clean rutile SnO2 (110) surface, ordered monolayer of the carboxylic acid C13H26O2 (R-COOH → RCOO* + H*, R = dodecyl, H* on a surface anion), grafting density 4.66 molecules/nm², 2 per simulation cell; rev-vdW-DF2 (remark: this kind of calculation missed its lab check; sensitive to the slab's thickness; such tilts were far too large; not every molecule is bonded to the surface; protons moved, so the layer isn't quite the equation's product); mean chain tilt from the substrate normal 38.5 degrees
bare Rh(111) substrate, ordered monolayer of the carboxylic acid C13H10O2 (R-COOH → RCOO* + ½ H2, R = biphenyl-4-yl), grafting density 4.02 molecules/nm², 2 per simulation cell; rev-vdW-DF2 (remark: this kind of calculation missed its lab check; such tilts were far too large); mean chain tilt from the substrate normal 10.5 degrees
clean anatase TiO2(101) surface, ordered monolayer of the carboxylic acid C12H22O2 (R-COOH → RCOO* + H*, R = undec-10-enyl, H* on a surface anion), grafting density 5.17 molecules/nm², 2 per simulation cell; rev-vdW-DF2 (remark: this kind of calculation missed its lab check; such tilts were far too large); mean chain tilt from the substrate normal 28 degrees
hydroxylated α-Al2O3(1-102), with 4.1 terminal OH and 4.1 bridging OH per nm², ordered monolayer of the aminosilane C8H21NSi (O-H* + R-SiMe2(NMe2) → O-SiMe2R* + HNMe2, R = butyl), 2.74 molecules per nm², 2 per cell; rev-vdW-DF2 (remark: this kind of calculation missed its lab check; such tilts were far too large); mean chain tilt from the substrate normal 30 degrees
bare (10-10) surface of GaN, ordered monolayer of the amine C12H27N (R-NH2 → RNH2*, R = dodecyl), grafting density 4.06 molecules/nm², 2 per simulation cell; rev-vdW-DF2 (remark: this kind of calculation missed its lab check; such tilts were far too large; protons moved, so the layer isn't quite the equation's product); mean chain tilt from the substrate normal 46 degrees
bare Cu(100) substrate, ordered monolayer of the carboxylic acid C8H8O2 (R-COOH → RCOO* + ½ H2, R = benzyl), grafting density 5.26 molecules/nm², 2 per simulation cell; rev-vdW-DF2 (remark: this kind of calculation missed its lab check; such tilts were far too large); mean chain tilt from the substrate normal 21.5 degrees
bare Au(111) substrate, ordered monolayer of the alcohol C18H38O (R-OH → RO* + ½ H2, R = octadecyl), grafting density 3.92 molecules/nm², 2 per simulation cell; rev-vdW-DF2 (remark: this kind of calculation missed its lab check; such tilts were far too large; without the herringbone reconstruction); mean chain tilt from the substrate normal 48 degrees
bare Ag(111) substrate, ordered monolayer of C6H6O (R-OH → RO* + ½ H2, R = phenyl), grafting density 3.97 molecules/nm², 2 per simulation cell; rev-vdW-DF2 (remark: this kind of calculation missed its lab check; such tilts were far too large); mean chain tilt from the substrate normal 29 degrees
bare Al(111) substrate, ordered monolayer of the alkyne C8H6 (R-C≡CH → RCC* + ½ H2, R = phenyl), grafting density 4.84 molecules/nm², 2 per simulation cell; rev-vdW-DF2 (remark: this kind of calculation missed its lab check; such tilts were far too large); mean chain tilt from the substrate normal 7 degrees
pristine (0001) surface of hexagonal La2O3, ordered monolayer of the carboxylic acid C11H5F17O2 (R-COOH → RCOO* + H*, R = 1H,1H,2H,2H-perfluorodecyl, H* on a surface anion), grafting density 3.74 molecules/nm², 2 per simulation cell; rev-vdW-DF2 (remark: this kind of calculation missed its lab check; such tilts were far too large; includes a rearrangement of the surface); mean chain tilt from the substrate normal 17 degrees
clean Ta-terminated θ-TaN(0001), ordered monolayer of the phosphonic acid C8H19O3P (R-PO(OH)2 → RPO3H* + ½ H2, R = octyl), grafting density 3.84 molecules/nm², 2 per simulation cell; rev-vdW-DF2 (remark: this kind of calculation missed its lab check; such tilts were far too large; a head's P has sunk onto the metal, so it's no plain phosphonate; a packing that reacted further is lower, so the layer may not last; a proton has passed between the heads, so the equation gives their average form); mean chain tilt from the substrate normal 47 degrees
unpassivated (10-10) face of wurtzite ZnO, ordered monolayer of the thiol C6HF5S (R-SH → RS* + H*, R = pentafluorophenyl, H* on a surface anion), grafting density 3.98 molecules/nm², 2 per simulation cell; rev-vdW-DF2 (remark: this kind of calculation missed its lab check; such tilts were far too large); mean chain tilt from the substrate normal 27.5 degrees